Simulation summary

crystal & symmetry & system & theory & remark & result \\
\hline
CdSn$_5$O$_6$ & - & two-dimensional structure & PBE0@PBE & doubtful & electron affinity 2.71 eV \\
Pb$_2$SnS$_2$Se & Imm2 & - & PBEsol & - & volume 25.8 Å³/atom \\
TiTaRu$_2$ & P4/mmm & at 4 GPa & r2SCAN & - & density of states within about 0.2 eV of the Fermi level 0.697 states/eV per atom; mean Fermi velocity 3.202 10⁵ m/s \\
Sr$_2$TiNbO$_6$ & P4/mmm & - & SevenNet-l3i5 (machine-learned potential) & without LO-TO splitting & highest zone-center phonon 596 cm-1 \\
TaFe$_2$B$_4$ & Immm & - & PET-OMat-S (machine-learned potential) & - & shear modulus (Hill average) 180.0 GPa; Young's modulus (Hill average) 439.4 GPa; Poisson's ratio (Hill average) 0.220; longitudinal speed of sound in a polycrystal 7.353 km/s; transverse speed of sound in a polycrystal 4.404 km/s; elastic Debye temperature 708.5 K \\
NaCu$_3$Ru$_2$S$_6$ & C2/m & +2.25% shear strain between [100] and [010] & PET-OMat-S (machine-learned potential) & - & energy relative to the unstrained cell -0.855 meV/atom; shear stress 0.072 GPa \\
MgReSbBi & I4/mmm & at 3 GPa & WC & - & density of states within about 0.2 eV of the Fermi level 0.780 states/eV per atom \\
CsK & Pm-3m & -1% biaxial strain in the (001) plane & PET-OMat-S (machine-learned potential) & - & lowest optical phonon at the zone centre (negative if imaginary) 43.71 cm⁻¹ \\
tungsten molybdenum rhenium sulfide (WMo2ReS8) & Pmm2, No. 25 & - & GFN1-xTB (tight binding) & doubtful: it relaxed to a cell whose proportions differ from the given one's by over 8% & lowest optical phonon at the zone centre (negative if imaginary) 19.57 cm⁻¹ \\
TaTeF$_2$ & P4/mmm & - & LDA+U & - & calculated band gap 0.00 eV \\
RuFeTe2Se2 & P2/m & +1.5% (100) biaxial strain, out-of-plane dimension fixed & PET-OMat-S (machine-learned potential) & without LO-TO splitting & highest zone-center phonon 268 cm-1 \\
HfNb2WN4 & Pmm2 & - & PBEsol & - & density of states within about 0.2 eV of the Fermi level 0.206 states/eV per atom \\
WMoS$_2$Te$_2$ & P3m1 & -1% biaxial strain in the (0001) plane & SCAN & - & calculated band gap 0.00 eV \\
W$_2$TiReS$_8$ & P3m1 & - & PBEsol & - & magnetic moment 0.03 μB/atom \\
CuGaPCl & I2$_1$2$_1$2$_1$ & -1% biaxial strain in the (001) plane & GLLB-SC & - & calculated band gap 1.93 eV \\
MgAl$_3$B$_8$ & Fmmm & - & PBEsol & - & calculated band gap 0.00 eV \\